DFT results

Q: What does optB88-vdW//rev-vdW-DF2 give for the reaction cyclo[C(CH2CH3)CH2CH2CH2CHCH]* → cyclo[C(CH2CH3)CH2CH2CHCHCH]* + H* on Mo(321) (remark: not checked against measurements)?
A: The reaction energy (each species adsorbed separately) is -0.38 eV.

Task: estimate the r²SCAN+rVV10//rev-vdW-DF2 result for the reaction BO* → B* + O* on Ru(10-15) (remark: not checked against measurements).
Answer: reaction energy (each species adsorbed separately) 0.38 eV

Task: estimate the rev-vdW-DF2//r²SCAN+rVV10 result for the reaction O-H* + Hf(NEt2)4 → O-Hf(NEt2)3* + HNEt2 (first ligand exchange) on (0001)-oriented α-Al₂O₃ with a hydroxylated surface, 15.3 bridge-bonded OH per nm² (surface supercell of 1.37 nm²) (remark: not checked against measurements; other bonds change too).
Answer: reaction energy (from the separated reactants to the separated products) -1.37 eV

Task: estimate the RPBE//rev-vdW-DF2 result for the reaction Mo(Cp)* + H* → Mo* + CpH* on Mo/Si-terminated tetragonal MoSi2(110) (remark: this method puts whole depositions too far uphill).
Answer: reaction energy (each species adsorbed separately) 1.76 eV

Q: What does r²SCAN+rVV10//rev-vdW-DF2 give for the reaction CH2CHCH2* → CH2CCH2* + H* on Ir(111) (remark: not checked against measurements)?
A: The reaction energy (each species adsorbed separately) is -0.11 eV.

Q: What does r²SCAN+rVV10 give for the etch step *WBr + *Br → WBr2(g) (the W is an adatom, and takes Br from the terrace) on (110) surface of tungsten carrying 0.9 Br per nm² on the terrace (cell area 1.13 nm²) (remark: not checked against measurements; the initial surface has a lower form)?
A: The reaction energy (to the adsorbed products, before desorption) is -0.09 eV.

Q: What does r²SCAN+rVV10 give for the reaction [CHO2]* + Ru(EtCp)2 → EtCp* + [CHO2]Ru(EtCp) (Ru(EtCp)2 = bis(ethylcyclopentadienyl)ruthenium) at a full inhibitor layer of HCOOH (bound by HCOOH + OH* → CHO2* + H2O; 4.1 per nm²) on amorphous SiO2 with 4.1 OH per nm² (1.45 nm² cell) (remark: not checked against measurements; one patch of a glass that a learned potential made; the slab has a lower form)?
A: The reaction energy (from the separated reactants to the adsorbed products) is 1.39 eV and the reaction energy (from the separated reactants to the separated products) is 2.57 eV.

Task: estimate the rev-vdW-DF2 result for the reaction Al(Me-amd)(CH3)2* → Al(Me-amd)(CH3)* + CH3* on Rh(111) (Me-amd: N,N'-dimethylacetamidinate) (remark: this method puts whole depositions too far uphill).
Answer: reaction energy (each species adsorbed separately) -0.47 eV

Task: estimate the r²SCAN+rVV10//rev-vdW-DF2 result for *CHC → *C2 + *H over Cu(111) (remark: not checked against measurements).
Answer: reaction energy (each species adsorbed separately) 0.42 eV

Task: estimate the rev-vdW-DF2//r²SCAN+rVV10 result for the reaction Hf-N-H* + WF6 → Hf-N-WF5* + HF (next cycle's ligand exchange; following N-H* + HfCl4 → N-HfCl3* + HCl and then N-HfCl3* + NH3 → N-HfCl2(NH2)* + HCl and then N-HfCl2(NH2)* + NH3 → N-HfCl(NH2)2* + HCl and then N-HfCl(NH2)2* + NH3 → N-Hf(NH2)3* + HCl; the grafted Hf is bonded to one N and two NH2 of the surface) on β-Si3N4(0001) with 6.0 NH2 and 6.0 NH per nm² (1.50 nm² cell) (remark: not checked against measurements; other bonds change too).
Answer: reaction energy (from the separated reactants to the separated products) -1.47 eV, reaction energy (from the separated reactants to the adsorbed products, before desorption) -1.82 eV and desorption energy of the gaseous product 0.35 eV

Task: estimate the optB88-vdW//rev-vdW-DF2 result for the decomposition of SiF₂N(CH₃)₂* into N(CH₃)₂* + SiF₂* on the Si-terminated (021) facet of TiSi₂ in the C49 structure (cell axes a < c < b) (remark: not checked against measurements).
Answer: reaction energy (each species adsorbed separately) -0.17 eV

Q: What does HSE06-D3(BJ)//r²SCAN+rVV10 with a ωB97M-V cluster correction give for the etch step (*Ge)2(*SiH)SiH + H(g) → (*Ge)(*SiH)SiH2 + *Ge• (H• breaking the Si-Ge back bond, from the Si side; Ge in place of two of the site's Si neighbours) on Si(100)-(2×1), with one H on each dimer atom (1.18 nm² cell) (remark: not checked against measurements)?
A: The reaction energy (from the separated reactants to the product) is -1.18 eV.

Q: What does optB88-vdW//rev-vdW-DF2 give for the reaction CH3C(NH)NH2* → CH3C(N)NH2* + H* on Co(0001) (remark: not checked against measurements)?
A: The reaction energy (each species adsorbed separately) is -0.59 eV.

Task: estimate the RPBE//r²SCAN+rVV10 result for the reaction SiH2I2 → SiH2I* + I* on TiN (100), bare (supercell area of 1.16 nm²) (remark: not checked against measurements).
Answer: reaction energy (from the separated reactants to the adsorbed products) -0.90 eV

Q: What does optB88-vdW//rev-vdW-DF2 give for the reaction NHNH* → 2 NH* on Mo/N-terminated β-Mo2N(001) (remark: not checked against measurements)?
A: The reaction energy (each species adsorbed separately) is -1.39 eV.

Q: What does r²SCAN+rVV10//rev-vdW-DF2 give for the step in which adsorbed CCHCHCHCHO and adsorbed O react to give adsorbed CCHCHCHCO and adsorbed OH on Ni(111) (remark: not checked against measurements)?
A: The reaction energy (each species adsorbed separately) is -0.16 eV.